First-principles data

Crystal & Case & Method & Remark & Result \\
\hline
SiHCl3/Si-terminated CoSi2(111) with an Co precoverage of 5.4 nm⁻² & 1.12 nm² of surface per periodic cell & RPBE//rev-vdW-DF2 & the same calculation in rev-vdW-DF2 missed its lab check on clean surfaces; it may split as it lands & adsorption energy (negative if bound) 0.17 eV \\
Hacac adsorbed on Al/Ru-terminated RuAl(110) & Hacac: acetylacetone (enol) & RPBE//rev-vdW-DF2 & the same calculation in rev-vdW-DF2 missed its lab check & adsorption energy (negative if bound) 0.03 eV; formation energy (against CH4(g), H2O(g) and H2(g)) 6.15 eV \\
CF2 adsorbed on fluorinated monoclinic ZrO2(001) with 7.5 bridging F per nm² & adsorbed without dissociation, 0.93/nm² & r²SCAN+rVV10 & not checked against measurements & adsorption energy (negative if bound) -1.43 eV \\
acetic acid adsorbed on fluorinated wurtzite ZnO(0001), with 5.6 bridging F per nm² & adsorbed without dissociation, 0.92/nm² & RPBE-D3//r²SCAN+rVV10 & not checked against measurements; the slab has an unscreened polarization field; at best metastable, as a reacted form is lower in r2SCAN+rVV10 & adsorption energy (negative if bound) -1.28 eV \\